We ran PET-OMat-S (machine-learned potential) on tetragonal ScAsS in P4/nmm, No. 129 and found that its elastic constant C44 is 37.29 GPa, its Poisson's ratio (Hill average) is 0.255, its longitudinal speed of sound in a polycrystal is 5.894 km/s, its transverse speed of sound in a polycrystal is 3.379 km/s and its elastic Debye temperature is 423.7 K.
When tetragonal Y<sub>2</sub>Rh<sub>4</sub>AlGe<sub>3</sub> in P-4m2, No. 115 is calculated with PET-OMAD-S (machine-learned potential), the elastic constant C44 is 36.53 GPa and the Poisson's ratio (Hill average) is 0.397.
We ran PET-MAD-S 1.6 (machine-learned potential) on tetragonal Sc<sub>2</sub>PdAg in P4/mmm, No. 123 and found that its elastic constant C44 is 41.73 GPa, its Poisson's ratio (Hill average) is 0.318, its longitudinal speed of sound in a polycrystal is 4.537 km/s, its transverse speed of sound in a polycrystal is 2.345 km/s and its elastic Debye temperature is 293.3 K.
When hexagonal Mg<sub>2</sub>RhAl<sub>3</sub> in P6<sub>3</sub>/mmc, No. 194 is calculated with PET-OMat-S (machine-learned potential), the elastic constant C44 is 46.57 GPa, the Poisson's ratio (Hill average) is 0.299, the longitudinal speed of sound in a polycrystal is 6.312 km/s, the transverse speed of sound in a polycrystal is 3.380 km/s and the elastic Debye temperature is 437.5 K.